Simulation summary

| Compound | Case | Method | Remark | Result |
|---|---|---|---|---|
| otherwise uncovered (10-10) surface of InN | reaction GaCl2* + H* → GaCl* + HCl(g) (elimination from an adsorbed fragment; the group's Cl leaves with the other site's H) at two bonded surface atoms (In-H and N-GaCl2), A = 1.61 nm² per surface cell | r2SCAN+rVV10 | the saddle covers only part of the step; the surface rearranged as it relaxed | zero-point correction to the activation barrier -0.02 eV |
| hydroxylated anatase TiO2(001) surface with a terminal OH density of 4.7 nm⁻² | reaction OH* + EtOH → OEt* + H2O (surface group's replacement), A = 1.28 nm² per surface cell | r2SCAN+rVV10 | - | ΔE_ZPE of the intrinsic activation barrier (adsorbed state → TS) -0.10 eV; zero-point vibrational energy (ZPVE) correction to the TS energy, relative to the separated reactants -0.03 eV; zero-point energy correction to the adsorption energy before reaction 0.07 eV; change in zero-point energy from the separated reactants to the separated products -0.04 eV |
| LiF(100) | ligand transfer F* + Htfac → tfac* + HF (tfac = trifluoroacetylacetonate), which hands tfac to a top Li atom (originally bonded to 5 F), 1.18 nm² cell | r2SCAN+rVV10 | the saddle may be that of another motion | change in zero-point energy from the adsorbed state to the transition state -0.01 eV; ZPE correction to ETS (referenced to separated reactants) -0.01 eV |
| TiN(100) clean surface | reaction W(CO)6 → W(CO)5* + CO* (dissociative adsorption), A = 1.16 nm² per surface cell | r2SCAN+rVV10 | its electronic state is in doubt; the saddle covers only a later part of the step; the saddle may be that of another motion | zero-point correction to the activation barrier, from the start of the path -0.02 eV; zero-point vibrational energy (ZPVE) correction to the TS energy, relative to the separated reactants -0.05 eV |
| Ge(111) surface with each topmost Ge atom bonded to one H atom | etch step (*Ge)SiHCl2 + H2O(g) → *GeH + SiHCl2(OH)(g) (H2O breaking the last Si-Ge back bond), simulation cell of 1.25 nm² | r2SCAN+rVV10 | - | vibrational zero-point correction to ΔE‡ with respect to the pre-reaction adsorption complex -0.02 eV; zero-point vibrational energy (ZPVE) contribution to the transition state energy relative to isolated reactants 0.02 eV; ZPE correction to the reactant adsorption energy 0.04 eV; ZPE(separated products) − ZPE(separated reactants) -0.01 eV |
| NH2/NH-terminated β-Si3N4(0001) (6.0 NH2/nm², 6.0 NH/nm²) | etch step (*N)2(*NH)Si(OCH3) + HCl(g) → (*N)2(*NH)SiCl + CH3OH(g) (HCl replacing OCH3), simulation cell of 1.50 nm² | r2SCAN+rVV10 | a proton is already shared or passed in the adsorbed state; the saddle may be that of another motion | vibrational zero-point correction to ΔE‡ with respect to the pre-reaction adsorption complex -0.04 eV |
| hydroxylated monoclinic HfO2(-111), with 2.3 terminal OH, 2.3 bridging OH and 2.3 H2O per nm² | reaction O-H* + Si2Cl6 → O-Si(SiCl3)Cl2* + HCl (first ligand exchange; SiCl3 = trichlorosilyl), 1.31 nm² cell | r2SCAN+rVV10 | other bonds change too; the saddle covers only part of the step | zero-point correction to the activation barrier (from an intermediate) -0.12 eV; ZPE contribution to the barrier height measured from the separated reactants -0.03 eV |
| H-terminated Si(100)-(2×1) with one H per dimer atom | reaction Si-H* + Si(NMe2)4 → Si-Si(NMe2)3* + HNMe2 (ligand exchange on a hydrogen-ended surface), in-plane supercell area of 1.18 nm² | r2SCAN+rVV10 | the saddle covers only part of the step | ΔZPE‡ relative to the adsorbed pre-reaction complex 0.10 eV; ZPE contribution to the barrier height measured from the separated reactants 0.11 eV |